[RPBE on r2SCAN geometries] Sb at an Pd site in a-Pd₈₀Si₂₀, mean across local environments, one per site (remark: not checked against measurements; a learned potential made the glass; sites were chosen for an easy hop of the host's atom): barrier to hop into a neighbouring Pd vacancy = 0.25 eV
[harmonic transition-state theory on optB88-vdW//rev-vdW-DF2] reaction SiH3CH3* → CH3* + SiH3* on Co/Si-terminated CoSi(100) precovered with 3.2 Me-amd per nm², 1.56 nm² cell, Me-amd: N,N'-dimethylacetamidinate (remark: the same calculation in rev-vdW-DF2 missed its lab check on clean surfaces' barriers; it may split as it lands; the layer has a lower arrangement that the search missed): log10 of the forward rate constant in s⁻¹ (200 °C) = -1.8, log10 of the forward rate constant in s⁻¹ (300 °C) = 0.7, log10 of the forward rate constant in s⁻¹ (400 °C) = 2.5
[rev-vdW-DF2//r2SCAN+rVV10] unpassivated clean InP(110) surface, reaction H2Se(g) → SeH* + H* (dissociative adsorption; SeH goes to the In atom and H to the P atom) at two bonded surface atoms (bare In and bare P), slab model with a 1.47 nm² lateral cell (remark: r2SCAN+rVV10 missed its lab check on barriers): activation barrier (from the adsorbed state) = 0.65 eV, transition-state energy (relative to the separated reactants) = -0.19 eV, reverse barrier = 1.06 eV
[rev-vdW-DF2] BHCl2 adsorbed on Rh(100) (remark: this method missed its lab check on binding energies): harmonic free energy of adsorption at 10 Pa (200 °C) = -0.76 eV, harmonic free energy of adsorption at 10 Pa (300 °C) = -0.51 eV, harmonic free energy of adsorption at 10 Pa (400 °C) = -0.26 eV
[r2SCAN+rVV10] H-covered InN(0001), reaction Ga(CH3)3(g) + H* → Ga(CH3)2* + CH4(g) (exchange with a surface group; the molecule's C atom bonds to the surface group's H atom, and the rest of the molecule stays on the surface) at a surface In atom, H on three top atoms in four, 1.30 nm² cell: C-H distance at the transition state (a bond that the reaction forms) = 1.66 Å, Ga-C distance at the transition state (a bond that the reaction breaks) = 2.15 Å, In-H distance at the transition state (a bond that the reaction breaks) = 2.18 Å, lower bound on the transition state's imaginary frequency = 1086 cm-1
[rev-vdW-DF2 with HSE06 band edges] orthorhombic Bi₂O₉SrTa₂ (Cmc2₁), Pt(Sr) center, atoms exchanged with reservoirs of the pure elements (remark: not checked against measurements): formation energy with Fermi level in mid gap = 8.35 eV, most stable charge with Fermi level in mid gap = 0.00 e
[HSE06] near-interface B–H complex (B on the Si site) in Si₄O₅N₂/Si(001), distance from interface 1 into the Si: 7.7 Å (remark: one site in one model; not checked against measurements): passivation reaction energy (negative if exothermic) exchanging atoms with H2 molecules (Fermi level at mid-gap of Si) = 0.47 eV
[r2SCAN] Ga-Zn-O in the amorphous phase (Ga:Zn at. ratio 1:2), Ga atom (neighbours O at 1.80, 1.83, 1.88 and 1.93 Å; nearest metal Zn at 2.85 Å; 6.35 Å from the defect) at an O vacancy holding one H (charge 0; as H on metal; the missing O was bonded to 1 Ga and 3 Zn; nearest metals Ga at 1.7 Å, Zn at 2.0 Å, Zn at 2.8 Å, Zn at 3.1 Å and Ga at 3.5 Å) (remark: not checked against measurements; a learned potential made the glass; the structure isn't a minimum in HSE06; it may ionize in a larger cell; this method's Ga and In couplings were 30 to 70% too small in two measured radicals; the isotropic part lacks core polarization; this form is never the stable one in HSE06): isotropic ⁶⁹Ga hyperfine coupling = 71.0 MHz, principal ⁶⁹Ga hyperfine value (smallest in size) = 69.7 MHz, principal ⁶⁹Ga hyperfine value (middle in size) = 71.1 MHz, principal ⁶⁹Ga hyperfine value (largest in size) = 72.3 MHz
[ωB97X-D3(BJ)] the transition state of the gas-phase protolysis TaBr5 + CH3SH → Ta(CH3S)Br4 + HBr, singlet path: magnitude of the imaginary frequency = 249 cm-1, total Hirshfeld charge on the first reactant's atoms = -0.01 e
[CCSD(T)//ωB97X-D3(BJ)] abstraction SiH(CH₃)₃(g) + CF₃(g) → SiH(CH₂)(CH₃)₂(g) + CHF₃(g): reaction enthalpy at 298 K = -24.5 kJ/mol
[r2SCAN-D4//rev-vdW-DF2] solid Pd(C8H11O2)2 (C8H11O2 has SMILES CC(=O)C1=C([O-])CCCC1), Pbca molecular crystal, 4 f.u. per primitive cell (remark: the same calculation in rev-vdW-DF2 missed its lab check on differences between like compounds; melting and decomposition are ignored; this method overstates metal-organics' vapor pressures, on average over tenfold): log10 of the vapor pressure in Pa (25 °C) = -8.9, log10 of the vapor pressure in Pa (225 °C) = 1.8, log10 of the vapor pressure in Pa (275 °C) = 3.2, log10 of the vapor pressure in Pa (325 °C) = 4.4, sublimation temperature at a vapor pressure of 1 Torr = 510 K
[optB88-vdW//rev-vdW-DF2] the reaction AlH2(Cp)* → AlH(Cp)* + H* on Al/Ru-terminated RuAl(110) (remark: this method puts whole depositions too far uphill; an adsorbate's ring lies on the surface, and has nearly left its metal): reaction energy (each species adsorbed separately) = 0.10 eV
[ωB97M-V//r2SCAN+rVV10] fluorinated α-Al2O3(0001), with 15.3 F per nm², ligand transfer F* + CH3COCl → Cl* + CH3COF, which hands Cl to a top Al atom (originally bonded to 3 O and 3 F), 1.37 nm² cell (remark: not checked against measurements; a surface atom is also pulled from its site; the product has a lower form): reaction energy (from the separated reactants to the separated products) = 2.52 eV, desorption energy of the gaseous product = 0.53 eV
[r2SCAN-D4//ωB97X-D3(BJ)] gas-phase dissociative ionization e⁻ + SbH2(OSiMe3) → SbH(OSiMe3) + H⁺ + 2 e⁻ (remark: not checked against measurements): thermochemical threshold energy at 0 K = 16.23 eV
[r2SCAN+rVV10] pristine Mo(110), band of the skeletal bend at N bonded to two C and two Mo (mixed with the antisymmetric Mo-N stretch of N bonded to two C and two Mo; the lower in wavenumber of 2 such; one mode per cell) at the reacting site after the step SiMe3(NMe2) → SiMe3* + NMe2*, computational cell 1.1 nm² in area (remark: the product may have lower forms): share of the named motion in the band = 37 %
[r2SCAN] amorphous In-Ga oxide (In:Ga = 1:2), O atom (bonded to 2 In and 2 Ga at 1.93 to 2.24 Å), defect-free, quenched sample 5 (remark: such values missed their lab check; a learned potential made the glass): quadrupole coupling C_Q of ¹⁷O = 1.35 MHz, field-gradient asymmetry η = 0.27